compound  case  method  remark  infrared intensity (per cell, field normal to the surface) [km/mol]
clean Si(001)-2×1  band of the antisymmetric Si-Cl stretch of Cl bonded to Si (one mode per cell) at the reacting site after the step SiCl2(g) → SiCl2* (at the two atoms of one dimer (bare Si and bare Si)), 2.4 nm² cell  r2SCAN+rVV10  not checked against measurements; this method's intensities are noisy on Si and Ge, and weak ones by twofold or more; the product may have lower forms  0.0
a-SiO2 (4.1 OH/nm²)  band of the antisymmetric Si-O stretch of O bonded to two Si (one mode per cell) at the reacting site after the step O-H* + Si(nPr)Cl3 → O-Si(nPr)Cl2* + HCl, cell area 1.5 nm²  rev-vdW-DF2  not checked against measurements; one small patch, and a learned potential made the glass; the product may have lower forms  210